DFT results

Within r²SCAN, a neutral Sn interstitial in CaIrSn3 (space group I4mm) (25-atom cell, from the pure elements) is found to have a defect formation enthalpy ΔHf of 1.17 eV. S3SeSnV (space group Ima2, No. 46) was studied in HSE (remark: doubtful: it includes the strain energy of another functional's geometry), where its ΔHf equals -0.64 eV atom⁻¹. The (110) surface of Ti6N5 (space group C2/m) (12.8 Å film) was studied in r²SCAN, where its surface energy σ equals 2.65 J m-2. rhombohedral barium bismuth oxide (space group R-3, No. 148) was studied in GGA-PBEsol, where its N(E) within ~0.4 eV of EF equals 0.075 states/eV per atom. Neutral Ni on the Co site in CoNi6Sb (space group P4/mmm, No. 123) (cell size N_atoms = 32) was studied in r²SCAN, where its N(E) within ~0.4 eV of EF equals 0.913 states/eV per atom, its spin polarization P close to the Fermi level equals -61.60 %, its total spin magnetic moment of the cell equals 17.83 μ_B and its largest atomic spin magnetic moment equals 2.122 μ_B. Within HSE, Co3Ir3W2 (space group Amm2, No. 38) is found to have a total spin magnetic moment of the cell of 16.22 μ_B and a largest atomic spin magnetic moment of 1.838 μ_B. Within HSE, the (11-20) surface of Ba2Pt6GaAs (space group R-3m) (6.7 Å film) is found to have a calculated band gap of 0.00 eV. CoNiSi (space group Pnma, No. 62) was studied in DFT-LDA, where its N(E) within ~0.4 eV of EF equals 0.791 states/eV per atom. Within HSE, a neutral Te vacancy (next to 1 Pt and 2 Sn) in Sn3PtS6Te2 (space group Cm) (24-atom cell) is found to have a mean outward displacement of first-shell atoms from the defect site of 0.040 angstrom and a greatest distance moved by any host atom of 0.729 angstrom. Within r²SCAN, N2TeU2 (space group I4/mmm, No. 139) is found to have a N(E) within ~0.2 eV of EF of 0.672 states/eV per atom, a spin polarization P close to the Fermi level of 100 % and a largest atomic spin magnetic moment of 1.958 μ_B. Mo at the Ti position (next to 6 Al, 2 Cu and 4 Ti) in Al5CuTi6 (space group Cmmm, No. 65) (sublattice concentration 1/18) was studied in r²SCAN, where its cell parameter a equals 3.926 angstrom, its unit-cell parameter b equals 11.64 angstrom, its lattice parameter c equals 8.201 angstrom, its mean distance between the dopant and its 12 nearest neighbours equals 2.780 angstrom and its relative change in volume per atom equals -0.458 %. Rh6Ti5V (space group Immm, No. 71) was studied in GGA-PBEsol, where its Debye temperature derived from elastic moduli equals 410.4 K.